Calculated properties

| compound | space group | system | method | remark | formation energy [eV/atom] | experiment |
|---|---|---|---|---|---|---|
| MoWS3Te | Pm, monoclinic | - | r2SCAN+D3(BJ) | - | -0.78 | - |
| In4B2AsP5 | Cm, monoclinic | - | PBE+D4 | doubtful: it includes the strain energy of another functional's geometry | -0.09 | - |
| SnZr2Sr2BaO9 | Cmmm, orthorhombic | - | MACE-MPA-0 (machine-learned potential) | - | -3.02 | - |
| TaGe2 | P6222 | - | MS2 | doubtful: it includes the strain energy of another functional's geometry | -0.34 | - |
| Bi2Sb2Se3Te3 | C2/m | - | PET-MAD-S 1.6+D3(BJ) (machine-learned potential) | - | -0.29 | - |
| TaNbP2 | Cm | - | PBEsol | - | -1.07 | - |
| InAlCo2Zr12Sb2 | P-6, hexagonal | - | PBEsol | - | -0.47 | - |
| Ga5AlSb6 | C222 | - | PBE | - | -0.16 | - |
| GeSb2STe3 | R3m, rhombohedral | - | LDA | - | -0.15 | - |
| fluorite-type NiSi2 | - | - | PBE | doubtful: it includes the strain energy of another functional's geometry | -0.31 | formation enthalpy -0.325 eV/atom (298 K) |
| B1 AlN | - | - | PET-OMat-S (machine-learned potential) | - | -1.29 | AlN (P63mc): formation enthalpy -80 kcal/mol, or -1.73 eV/atom (291 K) |
| Ba2ZrTiO6 | P4mm | - | vdW-DF-C09 | - | -3.62 | - |
| ZnMgO2 | Pmn21, orthorhombic | - | SevenNet-l3i5 (machine-learned potential) | - | -2.04 | - |
| NbTiCaBaO6 | P4mm, tetragonal | - | PBE | - | -2.97 | - |
| TiZrSr2O6 | P4/mmm, tetragonal | - | MACE-MPA-0+D3(BJ) (machine-learned potential) | - | -3.39 | - |
| Ga2Sc3N5 | I4/mmm, tetragonal | - | LDA | doubtful: it includes the strain energy of another functional's geometry | -1.51 | - |
| BiSbTe3 | P2/m, monoclinic | atomically thin sheet, thickness 1 layer | PBE+D3(BJ) | - | -0.09 | - |
| Be2Na2RbCsF8 | P3, trigonal | - | PBEsol | - | -3.03 | - |
| In4Te2SeS | Pm, monoclinic | atomically thin sheet, thickness 1 layer | PBE+D3(BJ) | - | -0.31 | - |
| Rb2ClI | P4/mmm, tetragonal | - | PET-OMat-S+D3(BJ) (machine-learned potential) | - | -1.94 | - |
| CrTiSb2 | P-3m1, trigonal | - | LDA | doubtful: it includes the strain energy of another functional's geometry | -0.14 | - |
| Sn2Au7Rb2Cs2 | R3m, rhombohedral | - | LAK | doubtful: it includes the strain energy of another functional's geometry | -0.50 | - |
| ScVGe2Si2 | Amm2 | - | PBE | doubtful: it includes the strain energy of another functional's geometry | -0.29 | - |
| E-phase NiTiSi | - | - | SevenNet-l3i5 (machine-learned potential) | - | -0.88 | - |